Simulation summary

* AlCoCu (P2₁/m): rMS-RPBEl D(E) averaged from about 0.4 eV below to about 0.4 eV above EF 0.511 states/eV per atom, spin polarisation near the Fermi level -45.08 %, largest on-site spin moment 1.631 μ_B
* Hf₃S₄Te₂ (C2/m), isolated sheet, layer count 2: LDA E_vac − EF 5.24 eV